Fe2Ni3Ag (P4/mmm); MS1; formation energy: 0.05 eV per atom
Hg2CdSTe2 (Cm); HSE06 (remark: doubtful: it includes the strain energy of another functional's geometry); formation energy: -0.37 eV per atom
Ca2ThTe3S (Amm2); PBEsol; formation energy: -1.56 eV per atom
MgSb4O8 (P-1); HSE06; formation energy: -1.33 eV per atom